First-principles data

## Ga3AlSb3As (space group Pm)
PBE0 results
remark: doubtful: it includes the strain energy of another functional's geometry
Ga3AlAs4–Ga3AlSb4 mixing energy (Pm endmembers as reference): 34.20 meV per atom